Calculated properties

transition-state theory on HSE06-D3(BJ)//r²SCAN+rVV10 gives the reaction [C2H5O]* + MoCl5 → Cl* + [C2H5O]MoCl4 at a full inhibitor layer of ethanol (bound by EtOH + OH* → C2H5O* + H2O; 5.4 per nm²) on amorphous Al2O3 with 7.2 OH per nm² (1.11 nm² cell, gas at 10 Pa) (remark: not checked against measurements; from a constrained structure, not a true saddle; in the adsorbed product the ligand only bridges to the surface; one patch of a glass that a learned potential made; the slab has a lower form; with estimated vibrations) a log10 of the backward rate constant (s⁻¹) at 400 °C of 3.3.